DFT results

Task: estimate the DFT (r2SCAN) result for a neutral Ir-on-Fe antisite in V6FeIr (space group Pm-3) (32-atom cell).
Answer: average outward breathing displacement of the defect's nearest neighbours 0.040 Å and greatest distance moved by any host atom 0.042 Å

Q: What does r²SCAN+rVV10 give for a neutral Te vacancy (site 5 of 7) in W2Mo2STe7 (space group P3m1) (36-atom cell)?
A: The average outward breathing displacement of the defect's nearest neighbours is 0.476 Å and the greatest distance moved by any host atom is 1.773 Å.

Task: estimate the DFT (r2SCAN) result for a neutral Mg antisite on the Al site in rhombohedral magnesium chromium aluminum sulfide (Mg₂CrAl₃S₈) (space group R3̄m) (28 atoms per supercell).
Answer: average outward breathing displacement of the defect's nearest neighbours 0.111 Å and greatest distance moved by any host atom 0.140 Å

Q: What does DFT (r2SCAN) give for a neutral C vacancy (next to 3 Mo and 3 Nb) in TaNbMo2C3 (space group R3m) (28-atom cell)?
A: The average outward breathing displacement of the defect's nearest neighbours is 0.032 Å and the greatest distance moved by any host atom is 0.097 Å.

Task: estimate the DFT (r2SCAN) result for a neutral Sn antisite on the As site in hexagonal yttrium tin arsenide (Y₁₀Sn₃As₃) (space group P6̄2m) (32 atoms per supercell).
Answer: average outward breathing displacement of the defect's nearest neighbours 0.033 Å and greatest distance moved by any host atom 0.080 Å

Task: estimate the DFT (r2SCAN) result for a neutral vanadium vacancy defect (site 5 of 6) in orthorhombic ordered V₇W₀.₅Mo₀.₅ (space group Cmmm) (32 atoms per supercell).
Answer: average outward breathing displacement of the defect's nearest neighbours -0.023 Å and greatest distance moved by any host atom 0.134 Å

Task: estimate the DFT (r2SCAN) result for a neutral Fr vacancy defect in tetragonal LiFrPo (space group P4/nmm) (24 atoms per supercell).
Answer: average outward breathing displacement of the defect's nearest neighbours -0.058 Å and greatest distance moved by any host atom 0.159 Å

Q: What does DFT (r2SCAN) give for a neutral Pt vacancy defect (4-fold site) in tetragonal calcium titanium platinum silicide (Ca₂TiPt₃Si₄) (space group P4̄m2) (30 atoms per supercell)?
A: The average outward breathing displacement of the defect's nearest neighbours is 0.094 Å and the greatest distance moved by any host atom is 0.098 Å.